DFT results

Calculations on Zr5Ge3 (No. 193) with r2SCAN+SOC yield a DOS within ~0.4 eV of EF of 0.493 states/eV per atom.
Calculations on a Ni-on-Zn substitution (Ni(Zn)) in Ti2RuZn (No. 123) (1/8 substitution) with HSE06 hybrid DFT yield a DOS within ~0.4 eV of EF of 0.383 states/eV per atom.
Calculations on Hf4InN (No. 10) with AM05 (remark: doubtful: the average over energy may be far from the value at the Fermi level itself, and can even change the other way) yield a DOS within ~0.4 eV of EF of 0.614 states/eV per atom.
With HISS, we obtain for MgCoZn11 (No. 2) a DOS within ~0.4 eV of EF of 0.244 states/eV per atom.
Calculations on a Bi-on-Nb substitution (Bi(Nb)) in 1T-niobium ditelluride (No. 164) (25% Bi doping) with rev-vdW-DF2 yield a DOS within ~0.4 eV of EF of 0.632 states/eV per atom.
With r2SCAN+D3(BJ), we obtain for a Zn-on-Pd substitution (Zn(Pd)) in TiPdAu6 (No. 12) (1/4 substitution) a DOS within ~0.4 eV of EF of 0.526 states/eV per atom.
Calculations on W8Mo (No. 139) with optB88-vdW yield a DOS within ~0.4 eV of EF of 0.542 states/eV per atom.
With optB86b-vdW, we obtain for neutral interstitial N (N(i)) in Mg14InGa (No. 123) (cell size N_atoms = 64) (remark: doubtful) a DOS within ~0.4 eV of EF of 0.380 states/eV per atom.